crystal & case & functional & remark & E$_{seg}$ relative to the most stable site in bulk Cu (negative if bound) [eV] \\
\hline
interstitial F at the asymmetric 52.2° grain boundary (3 -4 0)/(2 -11 10) (Σ75) in fcc Cu & site ranked 2 of 62 from the most stable by a learned potential, 1.04 solute atoms per nm² & GGA-PBEsol & not checked against measurements; the solute changed the boundary's structure & -1.09 \\